Compound & System & Theory & Result \\
\hline
layered h-GaN (constrained flat) doped with 4.17 cat.% Be and with O on 4.17% of the anion sites & zero stress, one Ga₄₆Be₂N₄₆O₂ special quasirandom structure (SQS) & r2SCAN+rVV10 & volume per cation site 22.05 Å³; c/a ratio 1.446 \\
Si (silicon) & substitutional carbon adjacent to a nitrogen interstitial, charge +1, Cs symmetry, local vibrational mode: the 2nd highest of 5 & r2SCAN & share of the mode's kinetic energy (on the defect's N) 0.78; share of the mode's kinetic energy (on a Si 1.80 Å from the defect's N, the higher in share of 2 such) 0.10; share of the mode's kinetic energy (on a Si 1.80 Å from the defect's N, the lower in share of 2 such) 0.10; angle of the motion from a ⟨110⟩ direction (for the defect's N) 0 degrees \\